tetragonal (P42/nmc) HfO2 with Se on 3.12% of the anion sites, stress-free, Hf32O62Se2 cell by HSE06 hybrid DFT (remark: not checked against measurements; the tetragonal cell is distorted, and is tetragonal only on average) -> calculated band gap (counting any defect levels) 3.99 eV
Li-Y codoped zincblende ZnO with 4.17% and 4.17% of the cations replaced, respectively, σ = 0, single SQS configuration, Zn44Li2Y2O48 by HSE06 on r2SCAN+rVV10 geometries (remark: this method missed its lab check) -> calculated band gap (counting any defect levels) 2.40 eV
wurtzite-type Zn0.67Mg0.33O containing Ga at 4.17% of cation sites and charge-balancing cation vacancies at 2.08% of cation sites, σ = 0, single SQS configuration, Zn29Mg16Ga2O48 by HSE06 on r2SCAN+rVV10 geometries (remark: this method missed its lab check) -> calculated band gap (counting any defect levels) 2.77 eV
layered hexagonal AlN co-doped with 8.33 cat% Be and 8.33 cat% Zr, held flat, σ = 0, single SQS configuration, Al40Be4Zr4N48 by r2SCAN+rVV10 (remark: the same calculation in HSE06 missed its lab check) -> calculated band gap (counting any defect levels) 2.27 eV